DFT results

LDA predicts that a sheet of SbNbTe$_4$ (uniaxial ΔL/L$_0$ = +1% along the in-plane direction orthogonal to a shortest lattice vector) has a WF of 4.7 eV.

HSE06 gives a sheet of AsVSe$_4$ (remark: doubtful: this k-mesh is coarse for a metal) a WF of 5.4 eV.